PBE0-D3(BJ)/SMD//B3LYP-D4 with 12 explicit outer waters run on aqueous half-reaction [Ti(OH)4(H2O)2] + H⁺ + e⁻ ⇌ [Ti(OH)3(H2O)3] (remark: the method's mean absolute error on like measurements is 0.19 V) finished: E°_red (vs. SHE) = -0.10 V
DFT-PBEsol run on β-Si₃N₄(0001) (NH₂: 6.0 nm⁻², NH: 6.0 nm⁻²), band of the Mo-N stretch of N bonded to Mo and Si (mixed with the Si-N stretch of N bonded to Mo and Si; one mode per cell) at the reacting site after the step N-MoCl4* + NH3 → N-MoCl3(NH2)* + HCl (earlier: MoCl5 binds at N-H and loses Cl as HCl; one surface proton had also moved), 1.5 nm² supercell (remark: such values missed their lab check in r2SCAN+rVV10; the product may have lower forms) finished: ω_harm = 1048 cm⁻¹
rev-vdW-DF2 run on Al(CH₃CH(CH₂)CH₃)3F* → Al(CH₃CH(CH₂)CH₃)2F* + CH₃CH(CH₂)CH₃* on the Al/Rh-terminated RhAl(110) surface (remark: this method missed its lab check) finished: activation energy from the adsorbed reactant = 0.67 eV
RPA@PBEsol//r2SCAN+rVV10 run on HfCl₄ adsorbed at the bare (1̄11) face of monoclinic ZrO₂, associative (non-dissociative) adsorption at 0.75 nm⁻² (remark: not checked against measurements; partly dissociated, with a bond stretched by over 18%) finished: energy of adsorption, negative when adsorption is favorable = -3.20 eV
scalar-relativistic CCSD(T) run on Mo + Cd system (two neutral atoms in free space), spin treatment: unrestricted, state: lowest found (remark: unlike r2SCAN's) finished: number of excess majority-spin electrons at a distance of 1.5 Å = 2
PBE0-D3(BJ)//ωB97X-D3(BJ) run on the gas-phase ion-pair formation e⁻ + SiF4 → SiF3⁺ + F⁻ + e⁻ (remark: not checked against measurements) finished: thermochemical onset at 0 K = 12.76 eV
r2SCAN on HSE06 geometries run on α-quartz SiO2 (space group P3221), Cr on Si's site, charge 0, spin 1, about C2 symmetry, nucleus: O with 2 Si at 1.61 Å, 4.04 Å from the atom with the most spin, mean of 2 alike finished: quadrupolar coupling constant χ of oxygen-17 = -5.06 MHz, net spin within the atom's Voronoi cell = 0.001 electrons
DFT-r2SCAN run on NaCl-type AlN with 4.17% Ca and 4.17% Ti substitution on the cation sublattice, no applied stress, one SQS realization with cell contents Al₄₄Ca₂Ti₂N₄₈ (remark: not checked against measurements) finished: lattice parameter a = 4.090 Å
ωB97M-V//r2SCAN+rVV10 run on amorphous TiO2 with 4.1 OH per nm², reaction C5H13O2Si* + H2O → C5H14O3Si + H* at a full inhibitor layer of trimethoxy(propyl)silane (bound by Si(nPr)(OMe)3 + H* → SiC5H13O2* + CH4O; 2.0 per nm²), 1.46 nm² cell (remark: r2SCAN+rVV10 missed its lab check on layers' densities and losses; one patch of a glass that a learned potential made; the reference surface relaxed to a lower form) finished: ETS − EIS, with the adsorbed state as initial state (IS) = 1.89 eV, transition-state energy relative to the separated reactants = 1.00 eV, energy change of reaction from isolated reactants to adsorbed products = 0.19 eV, reaction energy to the fully separated products, referenced to the separated reactants = 1.37 eV, product desorption energy = 1.18 eV
LAK on r2SCAN geometries run on a-InGaZnO (In:Ga:Zn = 2:1:1), In atom (bonded to 4 O; to 5 O without the defect; 2.67 Å from the defect) at an O vacancy holding one H (charge -1; as H on metal; the missing O was bonded to 4 In; nearest metals In at 1.9 Å, In at 2.4 Å, In at 2.7 Å, In at 2.9 Å and In at 3.5 Å) (remark: such values missed their lab check, which had only other elements; a learned potential made the glass; it may ionize in a larger cell; metals trap two of the electrons, and in HSE06 such forms are almost never as stable as charge +1) finished: ¹¹⁵In quadrupolar coupling constant C_Q = -253 MHz
HSE06-D3(BJ)//r2SCAN+rVV10 run on fluorinated (111) facet of bixbyite In₂O₃ carrying 3.4 F per square nanometre, reaction In* + 3 F* + 3 SiCl4(g) → In vacancy + InCl3(g) + 3 SiFCl3(g) at a top In atom (originally bonded to 3 O and 3 F), surface unit cell of 1.78 nm² (remark: r2SCAN+rVV10 missed its lab check on which materials etch) finished: energy change of the overall reaction per etched atom = 2.77 eV
PBE0-D3(BJ) run on gaseous NbF5(NMe3) finished: d_min(Nb-F), central atom to ligand = 1.844 Å, longest Nb-F bond length, centre to ligand = 1.870 Å, central-atom-to-ligand Nb-N distance = 2.401 Å, IAO atomic charge at the Nb centre = 2.15 e, QTAIM charge on the central Nb = 3.12 e
DFT-r2SCAN run on polar orthorhombic (Pca21) ZrO2 with Cd on 9.38% of the cation sites and compensating vacancies on 4.69% of the O sites, stress-free, one quasi-random Zr29Cd3O61 cell, single domain, axis 1 the long one and 3 along the polarization as counted from fluorite (remark: not checked against measurements; the polar phase is strongly distorted) finished: stiffness coefficient C11 = 279 GPa, stiffness coefficient C22 = 361 GPa, stiffness coefficient C33 = 359 GPa, stiffness coefficient C23 = 132 GPa, stiffness coefficient C13 = 95 GPa, stiffness coefficient C12 = 121 GPa
LDA on r2SCAN+rVV10 geometries run on shorted TiN/BaTiO₃/TiN ferroelectric capacitor (tetragonal P4mm film, all layers (001)-oriented), 16 cation planes thick, ending in TiO2 below and BaO above, rock-salt TiN strained to fit the film, abrupt single-domain model, at the top electrode (remark: the same calculation in r2SCAN+rVV10 missed its lab check; the electrode is strained by up to 6.1%; carriers spilled into the film in r2SCAN+rVV10, so barriers and fields reflect a pinned band edge, not the interface; rough, as the potential in the film isn't linear; includes any change in the interface's bonding) finished: ΔφBn on switching P from pointing toward the electrode to pointing away from it = -0.30 eV
RPBE//r2SCAN+rVV10 run on MgF2(110), reaction Mg* + CO(g) → Mg(CO)* at a top Mg atom (originally bonded to 5 F), 1.58 nm² cell (remark: not checked against measurements) finished: reaction energy of the ligand uptake step = -0.20 eV
rev-vdW-DF2//r2SCAN+rVV10 run on W(110) with 3.5 F per nm² on its terrace, etch step *WO2 + *F → WO2F(g) (the W is an adatom, and takes F from the terrace), 1.13 nm² cell (remark: not checked against measurements) finished: reaction energy to the adsorbed products, before desorption = -0.21 eV
LC-ωPBE-D3(BJ)/SMD//B3LYP-D4 run on the aqueous cleavage of the Si-H bond of Si(SiH3)3-H (a cluster model of silicon) by HF with H3O⁺, 3 further explicit waters, etchant at 1 mol/L, its parts already together, direct path with no adduct (remark: this method missed its lab check) finished: ΔG‡(25 °C, largest rise from reactants or any earlier minimum) = 117.4 kJ/mol, log10(k_Eyring/s⁻¹) per bond at 25 °C with 1 mol/L pre-associated etchant = -7.8
rev-vdW-DF2 run on Rh(PF3)2 adsorbed on Si-terminated MnP-type RhSi(011) (axes b < a < c) finished: shortest adsorbate-to-substrate Rh–Si bond distance = 2.32 Å, shortest Rh(adsorbate)–Rh(surface) bond length = 2.78 Å, length of the longest Rh-P bond within the adsorbed species = 2.20 Å, F–P bond length in the adsorbate = 1.58 Å
ωB97M-V//ωB97X-D3(BJ) run on gas-phase protolysis Ru(EtCp)2 + HCl → Ru(EtCp)Cl + EtCpH, EtCpH: 1-ethylcyclopentadiene finished: Eckart tunnelling factor κ at 100 °C for the highest TS = 1, Eckart tunnelling factor κ at 200 °C for the highest TS = 1, Eckart tunnelling factor κ at 300 °C for the highest TS = 1, Eckart tunnelling factor κ at 400 °C for the highest TS = 1
DFT-PBEsol run on the bcc Mo(110) / about 4 Å of melt-quenched Mo2O5 / bcc Mo(110) junction, the lowest in energy of 3 small samples, listed from the bottom up, close-packed rows parallel (remark: the same calculation in r2SCAN missed its lab check; a learned potential made the glass; the film has reacted with the leads) finished: W_sep,rigid at the weakest cut = 3.45 J/m2, relaxed W_sep, weakest rigid-cut plane = 0.89 J/m2, rigid W_sep of the interface between lower Mo and Mo₂O₅ = 8.16 J/m2, rigid W_sep of the interface between Mo₂O₅ and upper Mo = 6.65 J/m2
r2SCAN+rVV10 run on w-ZnO with 8.33% Al and 4.17% compensating vacancies on the cation sublattice, no applied stress, one SQS realization with cell contents Zn₄₂Al₄O₄₈ finished: calculated density = 5.436 g/cm3, effective polar phonon wavenumber perpendicular to c = 406 cm⁻¹, ω_eff,∥ of the polar phonons (∥ c) = 376 cm⁻¹
RPBE on r2SCAN geometries run on WSi₂ (tungsten silicide) (space group I4/mmm, no. 139), Li substitutional on Si (remark: not checked against measurements; may not be converged with the cell's size) finished: solution energy of Li relative to bulk Li and bulk Si = 0.63 eV
HSE06 on r2SCAN+rVV10 geometries run on unsupported 8-cation-layer Hf₀.₅Zr₀.₅O₂ (1̄01) slab cleaved from the monoclinic P21/c phase, alternating Hf/Zr layers, 1 × (3 O → 2 N) substitution per face per 35 Å² cell (remark: this method missed its lab check; the k-mesh can miss a band edge) finished: bulk-referenced ionization potential (average of the two surfaces) = 7.67 eV
PBEsol ΔSCF on r2SCAN geometries run on alpha-Al₂O₃, Cl substitutional on O next to the O self-interstitial, charge -1, atom: O with 4 Al at 1.86 to 1.92 Å and 3 O at 2.13 to 2.26 Å, part of the defect (remark: such values missed their lab check) finished: change in oxygen 1s binding energy from its perfect-crystal value = -1.70 eV